Calculated properties

carbon interstitial near the interface of nitrided SiO2 on polar 4H-SiC surfaces, 2.2 Å into the amorphous SiO2 from interface 2, the C face, (000-1), of 4H-SiC against nitrided SiO2, bonded to 1 O + 1 Si at charge +2, bonded to 1 O + 2 Si at charge -2 by HISS (remark: one site in one model; a metastable level in HSE06; includes a wider rearrangement of the stack; not converged with the cell's size; the same calculation in HSE06 missed its lab check) → Et − Ev (+2/+1), 4H-SiC 1.85 eV